DFT results

1. a Si dangling bond (backed by three N) with added O near the interface of Si3N4 on the polar faces of Al0.25Ga0.75N, 1.0 Å into the amorphous Si3N4 from interface 2, the N face, (000-1), of Al0.25Ga0.75N against Si3N4: HISS (remark: one site in one model; shallow levels aren't counted; a lower structure may be missing; the passivant also bonds to other atoms; its rebonding leaves an atom further out short of a bond) lowest-energy charge state with the Fermi level at the Al$_{0.25}$Ga$_{0.75}$N valence band edge 1 e, stable defect charge state at E$_{F}$ = E$_{C}$ of Al$_{0.25}$Ga$_{0.75}$N -1 e
2. Ga on Al's site near the interface of Al2O3 on Al0.25Ga0.75N(0001), 4.8 Å into the amorphous Al2O3 from interface 1, the Ga face, (0001), of Al0.25Ga0.75N against Al2O3, at a site bonded to 4 O: TASK (remark: one site in one model; shallow levels aren't counted) lowest-energy charge state with the Fermi level at the Al$_{0.25}$Ga$_{0.75}$N valence band edge 0.00 e, stable defect charge state at E$_{F}$ = E$_{C}$ of Al$_{0.25}$Ga$_{0.75}$N -2 e